Computed values

Task: estimate the r²SCAN+U+rVV10 result for K3Na8Fe(NO3)2(SO4)6·6H2O (space group R-3, No. 148).
Answer: occupation n_1s per H atom 0.4, centre of gravity of the occupied H 1s states with respect to the top of the valence band -6.46 eV, occupation n_3p per S atom 1.2, centre of gravity of the occupied S 3p states with respect to the top of the valence band -5.95 eV, occupation n_2p per O atom 4.9 and centre of gravity of the occupied O 2p states with respect to the top of the valence band -2.83 eV

Q: What does r2SCAN give for La3Mg7Pt4 (space group C2/m)?
A: The occupation n_5d per La atom is 2.5, the barycentre of the filled part of the La 5d band referenced to the Fermi energy is -2.39 eV, the occupation n_4f per La atom is 0.2, the barycentre of the filled part of the La 4f band referenced to the Fermi energy is -1.99 eV, the occupation n_5d per Pt atom is 9.3 and the barycentre of the filled part of the Pt 5d band referenced to the Fermi energy is -3.43 eV.

Q: What does r2SCAN give for Sb4 Ta1 V4 (space group I4/m, No. 87)?
A: The occupation n_5p per Sb atom is 3.5 and the barycentre of the filled part of the Sb 5p band referenced to the Fermi energy is -3.27 eV.

Q: What does r2SCAN give for K2TlPaF8 (space group I-4m2)?
A: The occupation n_3p per K atom is 6.0, the centre of gravity of the occupied K 3p states with respect to the top of the valence band is -10.74 eV, the occupation n_6s per Tl atom is 1.9, the centre of gravity of the occupied Tl 6s states with respect to the top of the valence band is -1.46 eV, the occupation n_6p per Tl atom is 0.4 and the centre of gravity of the occupied Tl 6p states with respect to the top of the valence band is -3.25 eV.

Q: What does r²SCAN+rVV10 give for C12H12I3N2Sb (space group P-1)?
A: The occupation n_2p per N atom is 3.5, the centre of gravity of the occupied N 2p states with respect to the top of the valence band is -5.30 eV, the occupation n_1s per H atom is 0.7, the centre of gravity of the occupied H 1s states with respect to the top of the valence band is -6.26 eV, the occupation n_2p per C atom is 2.8 and the centre of gravity of the occupied C 2p states with respect to the top of the valence band is -5.55 eV.

Task: estimate the r2SCAN result for Ge1 O1 Se1 (space group I2_12_12_1, No. 24).
Answer: occupation n_4p per Se atom 4.3 and centre of gravity of the occupied Se 4p states with respect to the top of the valence band -2.19 eV

Q: What does r2SCAN give for Ge2 O8 Pa1 Sc1 (space group I-4m2, No. 119)?
A: The occupation n_4s per Ge atom is 0.6, the centre of gravity of the occupied Ge 4s states with respect to the top of the valence band is -6.65 eV, the occupation n_4p per Ge atom is 0.9, the centre of gravity of the occupied Ge 4p states with respect to the top of the valence band is -3.71 eV, the occupation n_2p per O atom is 4.9 and the centre of gravity of the occupied O 2p states with respect to the top of the valence band is -2.04 eV.

Task: estimate the r2SCAN result for olivine-type Er2ZnS4.
Answer: occupation n_5d per Er atom 1.7, occupation n_3d per Zn atom 10, centre of gravity of the occupied Zn 3d states with respect to the top of the valence band -5.96 eV, occupation n_3p per S atom 4.9 and centre of gravity of the occupied S 3p states with respect to the top of the valence band -1.89 eV